Computed values

Task: estimate the LAK on r2SCAN geometries result for a Zn atom (bonded to 4 O; 3.75 Å from the defect) at interstitial H (charge -1; as H on metal; nearest metals Zn at 1.6 Å, In at 1.9 Å, Zn at 2.2 Å, In at 3.2 Å and In at 3.2 Å) in amorphous In-Zn oxide (In:Zn = 1:1) (remark: such values missed their lab check; a learned potential made the glass; usually not the lowest form at this charge).
Answer: quadrupole coupling C_Q of ⁶⁷Zn 36.7 MHz

Q: What does r2SCAN+rVV10 give for the reaction Si-N + H2 → Si-H + H-N of one molecule with one Si-N bond in amorphous-phase Hf2Si2O5N2 (at one 1.68 Å bond picked for a low transition state, with the attacked Si bonded to 2 O and 2 N, and the leaving N to 2 Si and 1 Hf at angles of 121° and 128° to the bond, with the molecule beside it, before it reacts) (remark: a learned potential made the glass)?
A: The Bader charge of the attacked Si is 3.20 e, the Bader charge of the leaving N is -2.14 e, the Bader charge of the molecule's attacking H is 0.01 e and the Bader charge of the transferred H is -0.01 e.

Q: What does harmonic transition-state theory on rev-vdW-DF2 give for the reaction Ni(acac)2* → Ni(acac)* + acac* on Ni/Si-terminated NiSi(111) precovered with 2.6 H per nm² (1.54 nm² cell, acac: acetylacetonate) (remark: this method missed its lab check on clean surfaces' barriers; the layer rearranges into a higher form than its reference, and a lower one may exist; the path may rise further; only an estimate, as no saddle converged; may be too fast, as any rise to the separated fragments isn't counted; DFT didn't follow the whole path)?
A: The log10 of the forward rate constant in s⁻¹ (200 °C) is 4.0, the log10 of the forward rate constant in s⁻¹ (300 °C) is 5.3, the log10 of the forward rate constant in s⁻¹ (400 °C) is 6.2 and the log10 of the reaction probability per collision from the gas (300 °C, if the layer doesn't block it) is 0.0.

Task: estimate the r2SCAN meta-GGA result for Ru at the grain boundary of a Σ7 (321)[-111] symmetric tilt bicrystal of bcc Mo (solute coverage 1.08 atoms/nm²) (remark: this method missed its lab check).
Answer: segregation energy from its most stable site in bulk Mo (negative if bound) (most stable site) -0.98 eV

Q: What does GGA-PBEsol give for a perovskite (BaZrO3)_8 cell with Y occupying 1 and Nb occupying 1 of the Zr positions (most stable configuration found, fully relaxed, P4/m symmetry, pseudocubic a ≤ b ≤ c) (remark: not checked against measurements)?
A: The lattice constant a is 4.172 Å, the lattice constant b is 4.172 Å, the lattice constant c is 4.204 Å, the volume per formula unit is 73.18 Å³ and the mean bond angle at the anions that join octahedra is 171.6 degrees.

Task: estimate the BEEF-vdW on rev-vdW-DF2 geometries result for an ordered monolayer of the carboxylic acid C9H18O2 (R-COOH → RCOO* + ½ H2, R = octyl) on bare Ta(110) (5.21 molecules per nm², 2 per cell) (remark: this kind of calculation missed its lab check; such changes were mostly too negative; a carboxylate has bent over, and binds through its carbon too).
Answer: change in work function on coating -1.19 eV

Task: estimate the RPBE result for one Pt adatom on the Ni(111) surface biaxially compressed by 1.5% (remark: not checked against measurements).
Answer: hopping diffusion barrier in the easiest direction 0.075 eV

Q: What does rev-vdW-DF2 give for the band of the Si-O stretch of OH bonded to Hf and Si (mixed with the torsion of OH bonded to Si; 2 modes per cell) at the reacting site before the step Hf-O-H* + Hf(NMe2)4 → Hf-O-Hf(NMe2)3* + HNMe2 (earlier: HfCl4 binds at O-H and loses Cl as HCl, then H2O replaces the grafted group's Cl with OH, releasing HCl (three times)) on α-cristobalite SiO2(101) with a single-silanol density of 4.9 nm⁻² (slab model with a cell area of 1.6 nm²)?
A: The mean length of the stretching bonds is 1.682 Å.

Q: What does rev-vdW-DF2 give for adsorbed MoOCl4 on the Si-terminated tetragonal-phase MoSi2(112) slab with a preadsorbed CH3 coverage of 6.5 nm⁻² (periodic surface cell of 1.24 square nanometres) (remark: this method missed its lab check on clean surfaces; the surface itself rearranges; the layer rearranges into a higher form than its reference, and a lower one may exist; an adsorbed state may be short-lived; the layer has a lower arrangement that the search missed; may include a further rebuilding of the surface)?
A: The adsorption energy (negative if bound) is -1.51 eV.

Q: What does LAK on r2SCAN geometries give for an O atom (bonded to 4 In; 3.99 Å from the defect) at an O vacancy (charge +2; the missing O was bonded to 4 In; nearest metals In at 2.1 Å, In at 2.2 Å, In at 2.5 Å, In at 2.7 Å and In at 3.0 Å) in a-InGaZnO (In:Ga:Zn = 10:1:1) (remark: such values missed their lab check; a learned potential made the glass; includes a lasting rearrangement of the glass)?
A: The quadrupole coupling C_Q of ¹⁷O is 2.77 MHz.

Q: What does PBEsol (partly with r2SCAN force constants) + T-matrix give for Bi(C) in carbon (C) (space group Fd-3m) (charge state +1) (remark: not checked against measurements; from a small supercell, whose images affect the defect strongly)?
A: The lowest resonant phonon-scattering frequency (sharp or broad, from the scattering phase shifts) is 4.9 THz.

Q: What does PBEsol + spin-orbit coupling + Landauer transport give for Ti at the Σ7 (321)[-111] symmetric tilt grain boundary in fcc Ir (substituting for Ir, 3.62 solute atoms per nm²) (remark: the same calculation in r2SCAN missed its lab check on pure metals' clean boundaries; the solute hardly binds there; the solute's site lies off the boundary plane; may not be converged)?
A: The specific resistance added to the clean boundary's is 0.135 fΩ m², the specific resistance is 0.878 fΩ m², the mean electron reflection probability is 62.7 % and the Landauer conductance per area is 0.7133 ×10¹⁵ S/m².

Task: estimate the HSE06 on r2SCAN geometries result for a Ga atom (bonded to 5 O; 2.94 Å from the defect) at an O vacancy with one H 2.3 Å away (charge -1; as H on metal; the missing O was bonded to 3 Ga; the metals nearest to the vacant site are Ga at 1.0 Å, Ga at 1.7 Å, Ga at 3.0 Å, Ga at 3.5 Å and Ga at 3.6 Å) in Ga2O3 with an amorphous structure (remark: such values missed their lab check; a learned potential made the glass; metals trap two of the electrons; includes a lasting rearrangement of the glass).
Answer: quadrupole coupling C_Q of ⁷¹Ga -8.7 MHz

Q: What does transition-state theory on PBEsol give for one Al adatom on the Rh(111) surface biaxially compressed by 3% (remark: not checked against measurements; only a scale, as the barrier is under 3 kT)?
A: The rate per path of hopping in the easiest direction (400 °C) is 2.5e+11 s⁻¹.

Q: What does r2SCAN meta-GGA give for Hf on Al's site next to interstitial O in alpha-Al2O3 (space group R-3c) (charge -1, C1 symmetry, local vibrational mode: the 2nd highest of 3, mostly of atoms other than the defect's O)?
A: The share of the mode's kinetic energy (on an O 2.14 Å from the defect's O) is 0.28, the share of the mode's kinetic energy (on a nearby O) is 0.26, the share of the mode's kinetic energy (on an O 2.16 Å from the defect's O) is 0.23 and the share of the mode's kinetic energy (on the defect's O) is 0.03.

Q: What does rev-vdW-DF2 give for an ordered monolayer of the carboxylic acid C12H24O3 (R-COOH → RCOO* + H*, R = 11-hydroxyundecyl, H* on a surface anion) on uncoated rutile-phase TiO2(110) (molecules packed at 2.61 per nm², 1 to a cell) (remark: this kind of calculation missed its lab check; sensitive to the slab's thickness; such changes were mostly too negative)?
A: The change in work function on coating (the step in the vacuum level, with no band bending) is -1.22 eV.

Q: What does HSE06 hybrid DFT give for interstitial O near the interface of SiO2 on Si0.75Ge0.25(001) strained to Si (0.8 Å into the Si0.75Ge0.25 from interface 2, bonded to 2 Si at charge 0, bonded to 2 Si at charge -2) (remark: one site in one model; one charge is only metastable; its rebonding leaves an atom further out short of a bond; this method missed its lab check; includes rebonding)?
A: The mass-weighted displacement ΔQ between the charge states (0/-2) is 13.5 amu^½ Å.

Task: estimate the GGA-PBEsol result for the band of the Ge-H stretch of GeH bonded to three Si (one mode per cell) at the reacting site after the step NH3(g) → NH2* + H* (at neighbouring atoms of two dimers in one row (bare Ge and bare Ge)) on bare silicon (001) surface with a 2×1 reconstruction (slab model with a cell area of 2.4 nm²) (remark: the product may have lower forms).
Answer: harmonic wavenumber 2039 cm-1

Task: estimate the DD-PBE0 result for interstitial H in amorphous In-Sn oxide (In:Sn = 1:1) (mean over sites) (remark: a learned potential made the glass; not checked against measurements).
Answer: lowest single-hop barrier (charge +1, the proton moves to another O) 0.80 eV

Task: estimate the binary-encounter-Bethe (BEB) theory on G0W0 levels//ωB97X-D3(BJ) result for gaseous SiFCl (name: chlorofluorosilylene) (remark: not checked against measurements).
Answer: electron energy at the peak of the ionization cross section 74 eV

Q: What does r2SCAN meta-GGA give for S on C's site next to vanadium (V, which isn't a vacancy) on Si's site in 4H-SiC (space group P63mc) (4H polytype, charge +1, C3v symmetry, atom: the defect's S, with 3 Si and 1 V as neighbours)?
A: The on-site force constant (stiffest axis, with all other atoms held) is 19.5 eV/Å², the on-site force constant (middle axis, with all other atoms held) is 19.4 eV/Å² and the on-site force constant (softest axis, with all other atoms held) is 18.2 eV/Å².

Q: What does DFT-LDA give for ZrO2:Y,Mo (6.25 and 3.12 cat%, respectively) in the monoclinic P21/c phase (fully relaxed, single Zr29Y2MoO64 SQS) (remark: not checked against measurements)?
A: The shortest edge of the pseudocubic cell is 5.094 Å, the middle edge of the pseudocubic cell is 5.191 Å and the longest edge of the pseudocubic cell is 5.244 Å.

Q: What does r2SCAN meta-GGA give for Al substituting for Ti at the coincidence interface of C54 TiSi2(001) with bcc Ta(110) (substituting on the most compressed Ti site, one solute atom per 1.18 nm², matched at 6:15 surface cells, rotated by 10.7°, Ta strained by 1.6% and 0.2%, with a the shortest axis and c the longest) (remark: not checked against measurements; an idealized interface, with no sites tried inside the Ta)?
A: The segregation energy from a substitutional site in bulk TiSi2 (negative if bound) is -0.55 eV.

Q: What does LDA + Landauer transport give for the bcc V(110) / fcc Ir(111) junction (listed from the bottom up, matched at 15:14 surface cells, strained by up to 1.8%, close-packed rows parallel) (remark: the same calculation in r2SCAN missed its lab check; an idealized interface; its magnetic state is unsure)?
A: The specific resistance is 0.683 fΩ m², the mean electron reflection probability (incident from the lower V) is 60.9 %, the mean electron reflection probability (incident from the upper Ir) is 54.9 % and the Landauer conductance per area is 0.8470 ×10¹⁵ S/m².